First-principles data

At the r2SCAN level, Ir(111)/Ru(0001) (coherent interface, interfacial solute: Ti) (interfacial solute density of one atom per 0.77 nm², 1:1 surface cells in coincidence at 0°, ruthenium layer strained by 0.5% and 0.5%) (remark: this method missed its lab check; an idealized interface, with no sites tried inside the Ru; the conductor would break within itself first) shows a Rice-Wang change in cleavage work per impurity atom (negative when embrittling), impurity left on the Ru side of the cleaved interface of 2.01 eV and a W_sep(segregated) − W_sep(clean), solute on the Ru free surface of 0.42 J m-2.

According to r2SCAN+rVV10 on rev-vdW-DF2 geometries, an ordered monolayer of the carboxylic acid C7HF5O2 (R-COOH → RCOO* + ½ H2, R = pentafluorophenyl) on uncoated TiN(100) substrate (molecular coverage 3.2 nm⁻², 2 per periodic cell) (remark: this kind of calculation missed its lab check; such changes were mostly too negative) has a work function change upon coating of 1.38 eV.

According to RPBE on rescaled r2SCAN geometries, the N-N pair (interstitial N) in Mo in Im-3m (108-site supercell, 2.83 Å apart, sharing 2 host neighbours, each N beside 6 Mo) (remark: not checked against measurements; the interaction reaches far, so further shells and periodic images may matter) has a binding energy of the complex (positive if association is favoured) of 0.286 eV.

According to RPBE//rev-vdW-DF2, the reaction SiH2Cl2* → SiHCl2* + H* on Si-terminated Mo3Si(110) precovered with 3.0 CO per nm² (1.35 nm² cell) (remark: an adsorbed state may be short-lived; it may split as it lands) has a transition-state energy relative to the adsorbed reactant of 0.19 eV.